## HfO₂ on Si(001) with an interfacial SiO₂ layer, Hf atom (bonded to 6 O at 2.06 to 2.30 Å and 1 Hf at 3.82 Å; 2.0 Å from the defect's centre; 2.2 Å into the amorphous HfO2 from the SiO2/HfO2 interface nearest the channel's upper face) at an O vacancy (charge 0; 1.1 Å into the amorphous HfO2 from the SiO2/HfO2 interface nearest the channel's upper face) in a stack
HSE06 results
remark: one small model of the interface
intrinsic-atomic-orbital (IAO) charge of Hf (ground state): 1.27 e

## non-crystalline HfO₂ layer over a non-crystalline SiO₂ underlayer, Hf atom (bonded to 7 O at 2.02 to 2.71 Å; bonded to the added O; 1.6 Å into the amorphous HfO2 from the interface) at interstitial O (charge 0; 1.8 Å into the amorphous HfO2 from the interface) in a stack
HSE06 results
remark: one small model of the interface; includes a wider rearrangement of the stack; atoms move off their sites
intrinsic-atomic-orbital (IAO) charge of Hf (ground state): 1.58 e